amorphous Hf2Si2O5N2, one N2 molecule
functional: r2SCAN on r2SCAN+rVV10 geometries
remark: not checked against measurements; a learned potential made the glass
E_sol (most stable site, vs. free gas, < 0 if bound, median of 5 cells): 0.38 eV

amorphous SiOₓ with x = 1.5 (modelled as Si44O66), one NH3 molecule
functional: r2SCAN on r2SCAN+rVV10 geometries
remark: not checked against measurements; the glass is a bond-switching model
E_sol (most stable site, vs. free gas, < 0 if bound, median of 5 cells): -0.45 eV